Simulation summary

At the Boltzmann equation in PET-MAD, on a structure that the potential relaxed and DFT didn't level, K2LiP (R3m) (temperature: 300) shows a mean phonon thermal conductivity κ_ph at room temperature from the Peierls-Boltzmann equation with a learned interatomic potential of 1.43 W m-1 K-1, a largest principal value of the lattice thermal conductivity tensor at room temperature (machine learning interatomic potential, phonon BTE) of 1.61 W m-1 K-1, a κ_L along the lowest-κ direction at room temperature (MLIP, BTE) of 1.07 W m-1 K-1, a MLIP-based Boltzmann-transport lattice thermal conductivity anisotropy (highest/lowest direction) at room temperature of 1.51, an isotropic average of κ_l at room temperature in the absence of isotopic disorder (MLFF-based Boltzmann transport calculation) of 1.44 W m-1 K-1 and a MLIP-BTE average phonon linewidth normalized by frequency at room temperature of 5.64 %.

At the DFT-r2SCAN level, KNaSb2O6 (R-3) shows a shear modulus G of 45 GPa and a modulus of elasticity of 116 GPa.

According to DD-r²SCANH with spin-orbit coupling, GaRb2CsOS2 (P21/c) has a lowest direct band-to-band transition energy minus band gap in DD-r2SCANH of 0.05 eV.

According to DFT-r2SCAN, PbThTeO6 (P212121) has a shear modulus G of 46 GPa and a modulus of elasticity of 122 GPa.

At the r²SCAN+rVV10 level, Mo3CsO9 (P6/mmm) shows a ρ_calc of 5.24 g/cm3, an energy relative to the most stable decomposition products of 19 meV per atom, a cohesive energy E_c of 5.62 eV/atom and a density of states at the Fermi level of 0.11 per eV per atom.

At the DFT-PBEsol level, AlTc3Mo4W6 (P4/mmm) shows an E_form of -0.08 eV/atom.

According to linear response in r²SCAN, W2NbC3 (P-6m2) has a λ_ep (r2SCAN) of 0.53.

At the Boltzmann equation in r²SCAN level, CoZrSb (P63mc) shows an off-diagonal share of the lattice thermal conductivity at room temperature from r2SCAN Boltzmann transport of 1.39 % and a r2SCAN Boltzmann-equation mean phonon linewidth relative to frequency at room temperature of 0.60 %.

At the phonons alone in PBEsol, at 300 K level, ordered NiGe0.25Si0.75 (Pm) shows an electron λ_mfp(300 K) of 14.4 nm.

According to DFT-r2SCAN, RuKO3 (P63/mmc) has a lowest zone-center optical phonon frequency of 73 1/cm.

According to r²SCAN+U, MoK3O4 (Pnma) has a mean atomic volume of 18.5 A^3/atom.

At the r²SCAN+rVV10 level, Bi2CdIr2Th (P-4m2) shows a shear modulus G of 34 GPa and a modulus of elasticity of 92 GPa.

According to r²SCAN+rVV10, ThAsTe2 (Cmcm) has a magnetic moment of 0.00 μB/atom.

According to r²SCAN+U, RaNiO3 (Cmc21) (without spin polarization) has a ρ_calc of 6.90 g/cm3.

According to DFT-r2SCAN, TlPd2Fe6LaSb24 (R-3) has a bulk elastic modulus of 92 GPa.

At the r²SCAN+D4 level, Tm2ZnO2Cl4 (P-3m1) shows a mean atomic volume of 19.6 A^3/atom.

According to r²SCAN+rVV10, TaTlS3 (Pnma) has a ρ_calc of 6.96 g/cm3, an energy relative to the most stable decomposition products of -36 meV per atom and a cohesive energy E_c of 4.94 eV/atom.

According to DFT-HSE06, YScB2O6 (R-3) has a calculated E_g of 6.61 eV.

At the Boltzmann equation in r²SCAN+rVV10 level, ordered NiW0.5Mo0.5Se2Cl2 (P-6m2) (temperature: 300) shows a mean relative phonon linewidth at room temperature (dispersion-corrected r2SCAN) of 0.6 % and an off-diagonal share of the lattice thermal conductivity at room temperature from r2SCAN Boltzmann transport of 0.49 %.

At the r²SCAN+D4 level, Si2O (P63/mmc) shows a shear modulus G of 55 GPa and a modulus of elasticity of 139 GPa.

At the DFT-r2SCAN level, PdAu3Be4 (R3) shows a bulk elastic modulus of 161 GPa.

At the DFT-r2SCAN level, CuNi2Fe (P4/mmm) shows a bulk elastic modulus of 195 GPa.

At the r²SCAN+rVV10 level, SnIn3Pt3PdTi4Li3 (Cm) shows an E_form of -0.71 eV/atom.

At the r²SCAN+D4 level, H8SiBC4N (P-1) shows a magnetic moment of 0.00 μB/atom.